Cs₂NaNbOF₅ in I4mm, tetragonal, tantalum-for-niobium substitution, 1 in 4 by r²SCAN -> cell length a 6.326 Å, ΔV_atom/V_atom 0.137 %
MgSc₅Pt₄ in P4/mmm, tetragonal by r²SCAN -> cell length a 3.337 Å, length of lattice vector c 16.83 Å, calculated density 9.124 g/cm³, mean nearest-neighbor separation 2.854 Å, minimum nearest-neighbour distance 2.795 Å
zinc-blende BP by r²SCAN -> cell length a 4.532 Å, calculated density 2.982 g/cm³, mean nearest-neighbor separation 1.962 Å, minimum nearest-neighbour distance 1.962 Å; vs lab value: a = 4.538 Å (sphalerite, 298 K, low-temperature form), density = 2.9693 g/cm³ (zincblende)
WRh₃ in P6₃/mmc, hexagonal, iron-for-tungsten substitution, 1 in 6 by r²SCAN -> cell length a 5.450 Å, length of lattice vector c 4.343 Å, mean distance between the dopant and its 12 nearest neighbours 2.712 Å, ΔV_atom/V_atom -0.530 %
Ba₃Ag₂ in R-3, rhombohedral, calcium-for-barium substitution (14-fold site), 1 in 18 by r²SCAN -> cell length a 10.55 Å, length of lattice vector c 19.23 Å, mean distance between the dopant and its 14 nearest neighbours 3.763 Å, ΔV_atom/V_atom -0.572 %
Fe2B in I4/mcm by GGA-PBEsol -> cell length a 4.983 Å, length of lattice vector c 4.156 Å, calculated density 7.884 g/cm³, mean nearest-neighbor separation 2.113 Å, minimum nearest-neighbour distance 2.078 Å; vs lab value: a = 5.109, c = 4.248 Å (CuAl2 type), density = 7.336 g/cm³ (X-ray)
NbTi₂Si₃C₆ in P3m1, trigonal by r²SCAN -> cell length a 3.201 Å, length of lattice vector c 16.13 Å
Zr₄BN₂ in P2₁/m, monoclinic, arsenic-for-nitrogen substitution, 1 in 8 by r²SCAN -> cell length a 3.372 Å, b 11.40 Å, length of lattice vector c 5.686 Å, mean distance between the dopant and its 6 nearest neighbours 2.541 Å, ΔV_atom/V_atom 4.656 %
Cu₂SnTe₃ in Cm, monoclinic, iodine-for-tellurium substitution (next to 3 Cu and 1 Sn), 1 in 15 by r²SCAN -> cell length a 7.507 Å, b 13.10 Å, length of lattice vector c 4.346 Å, mean distance between the dopant and its 4 nearest neighbours 2.809 Å, ΔV_atom/V_atom 1.269 %
La₂Pt₄ZnGa₃ in P-4m2, tetragonal by r²SCAN -> cell length a 4.278 Å, length of lattice vector c 10.62 Å
InSnVBr6 in P312 by r²SCAN -> cell length a 7.108 Å, length of lattice vector c 6.968 Å
HfCrSi in Pnma, orthorhombic, tantalum-for-hafnium substitution, 1 in 8 by r²SCAN -> cell length a 6.667 Å, b 3.413 Å, length of lattice vector c 7.813 Å, mean distance between the dopant and its 5 nearest neighbours 2.649 Å, ΔV_atom/V_atom -1.097 %